Simulation summary

## YLuTa₂O₈ (space group C2, #5)
DFT-HSE06 results
average bond length from Y to its 8 closest atoms: 2.354 Å
average bond length from Lu to its 8 closest atoms: 2.337 Å

## YBiO₄ (space group P2/c, #13)
DFT-r2SCAN results
average bond length from Y to its 8 closest atoms: 2.371 Å